r²SCAN predicts that Au2 Cu2 Zn1 (C2/m, #12) has a volume-normalized absorption cross section of a small nanosphere in water (400–700 nm) of 29 μm²/μm³ and a volume-normalized absorption cross section of a small nanosphere in water (700–1350 nm) of 1.1 μm²/μm³.
r²SCAN predicts that Ga1 Ir1 Mg2 Sr1 (P4/mmm, #123) has a volume-normalized absorption cross section of a small nanosphere in water (400–700 nm) of 12 μm²/μm³ and a volume-normalized absorption cross section of a small nanosphere in water (700–1350 nm) of 6.2 μm²/μm³.
r²SCAN gives Cr1 Zn8 (I4/mmm, #139) a volume-normalized absorption cross section of a small nanosphere in water (400–700 nm) of 12 μm²/μm³ and a volume-normalized absorption cross section of a small nanosphere in water (700–1350 nm) of 2.5 μm²/μm³.
r²SCAN gives Au2 Pt4 Si7 (C2/m, #12) a volume-normalized absorption cross section of a small nanosphere in water (400–700 nm) of 14 μm²/μm³ and a volume-normalized absorption cross section of a small nanosphere in water (700–1350 nm) of 4.6 μm²/μm³.
r²SCAN gives Ir1 Sc1 Y1 Zn1 (F-43m, #216) a volume-normalized absorption cross section of a small nanosphere in water (400–700 nm) of 19 μm²/μm³ and a volume-normalized absorption cross section of a small nanosphere in water (700–1350 nm) of 9.2 μm²/μm³.
r²SCAN predicts that Ca3 Ga9 Rh2 (Immm, #71) has a volume-normalized absorption cross section of a small nanosphere in water (400–700 nm) of 15 μm²/μm³ and a volume-normalized absorption cross section of a small nanosphere in water (700–1350 nm) of 5.0 μm²/μm³.
r²SCAN predicts that EuRuRhGe2 (I-4m2) has a volume-normalized absorption cross section of a small nanosphere in water (400–700 nm) of 17 μm²/μm³ and a volume-normalized absorption cross section of a small nanosphere in water (700–1350 nm) of 7.0 μm²/μm³.
r²SCAN gives Y2Zr2GaSb (I4mm) a volume-normalized absorption cross section of a small nanosphere in water (400–700 nm) of 18 μm²/μm³ and a volume-normalized absorption cross section of a small nanosphere in water (700–1350 nm) of 6.3 μm²/μm³.
r²SCAN predicts that VNi6Ge (P4/mmm) has a volume-normalized absorption cross section of a small nanosphere in water (400–700 nm) of 11 μm²/μm³ and a volume-normalized absorption cross section of a small nanosphere in water (700–1350 nm) of 2.4 μm²/μm³.
r²SCAN gives B1 Nb2 P1 (P63/mmc, #194) a volume-normalized absorption cross section of a small nanosphere in water (400–700 nm) of 11 μm²/μm³ and a volume-normalized absorption cross section of a small nanosphere in water (700–1350 nm) of 4.7 μm²/μm³.
r²SCAN predicts that Al1 V2 W6 (C2/m, #12) has a volume-normalized absorption cross section of a small nanosphere in water (400–700 nm) of 9.7 μm²/μm³ and a volume-normalized absorption cross section of a small nanosphere in water (700–1350 nm) of 3.4 μm²/μm³.
r2SCAN+rVV10 predicts that Y6AuTe3S2 (C2/m) has a volume-normalized absorption cross section of a small nanosphere in water (400–700 nm) of 23 μm²/μm³ and a volume-normalized absorption cross section of a small nanosphere in water (700–1350 nm) of 10 μm²/μm³.
r²SCAN predicts that Ag5 Al2 (C2/c, #15) has a volume-normalized absorption cross section of a small nanosphere in water (400–700 nm) of 19 μm²/μm³ and a volume-normalized absorption cross section of a small nanosphere in water (700–1350 nm) of 2.4 μm²/μm³.
r²SCAN gives Bi1 O8 W1 Y2 (Cmmm, #65) a volume-normalized absorption cross section of a small nanosphere in water (400–700 nm) of 7.0 μm²/μm³ and a volume-normalized absorption cross section of a small nanosphere in water (700–1350 nm) of 8.4 μm²/μm³.
r2SCAN+rVV10 predicts that AuSnSe (Pnma) has a volume-normalized absorption cross section of a small nanosphere in water (400–700 nm) of 13 μm²/μm³ and a volume-normalized absorption cross section of a small nanosphere in water (700–1350 nm) of 4.4 μm²/μm³.
r2SCAN+rVV10 predicts that As3 K3 Sn1 (Cm, #8) has a volume-normalized absorption cross section of a small nanosphere in water (400–700 nm) of 6.9 μm²/μm³ and a volume-normalized absorption cross section of a small nanosphere in water (700–1350 nm) of 1.6 μm²/μm³.
r²SCAN predicts that Cu2 Hf1 Zr3 (P4mm, #99) has a volume-normalized absorption cross section of a small nanosphere in water (400–700 nm) of 13 μm²/μm³ and a volume-normalized absorption cross section of a small nanosphere in water (700–1350 nm) of 4.6 μm²/μm³.
r²SCAN gives Ca1 Ir1 Mg1 Sn1 (Cmc21, #36) a volume-normalized absorption cross section of a small nanosphere in water (400–700 nm) of 22 μm²/μm³ and a volume-normalized absorption cross section of a small nanosphere in water (700–1350 nm) of 5.8 μm²/μm³.
r²SCAN predicts that ScCuAg2 (I-4m2) has a volume-normalized absorption cross section of a small nanosphere in water (400–700 nm) of 20 μm²/μm³ and a volume-normalized absorption cross section of a small nanosphere in water (700–1350 nm) of 6.1 μm²/μm³.
r²SCAN gives Ag1 Cu2 Zn1 (Cmcm, #63) a volume-normalized absorption cross section of a small nanosphere in water (400–700 nm) of 26 μm²/μm³ and a volume-normalized absorption cross section of a small nanosphere in water (700–1350 nm) of 1.4 μm²/μm³.
r²SCAN predicts that In4 Ir1 Y1 (Pmma, #51) has a volume-normalized absorption cross section of a small nanosphere in water (400–700 nm) of 13 μm²/μm³ and a volume-normalized absorption cross section of a small nanosphere in water (700–1350 nm) of 2.8 μm²/μm³.
r²SCAN gives Rh1 Sc6 Se2 (P-62m, #189) a volume-normalized absorption cross section of a small nanosphere in water (400–700 nm) of 20 μm²/μm³ and a volume-normalized absorption cross section of a small nanosphere in water (700–1350 nm) of 5.4 μm²/μm³.
r²SCAN predicts that Cd1 Pb3 Zr5 (P63/mcm, #193) has a volume-normalized absorption cross section of a small nanosphere in water (400–700 nm) of 14 μm²/μm³ and a volume-normalized absorption cross section of a small nanosphere in water (700–1350 nm) of 5.2 μm²/μm³.
r²SCAN gives Mg3IrZn8 (R3m) a volume-normalized absorption cross section of a small nanosphere in water (400–700 nm) of 9.8 μm²/μm³ and a volume-normalized absorption cross section of a small nanosphere in water (700–1350 nm) of 3.1 μm²/μm³.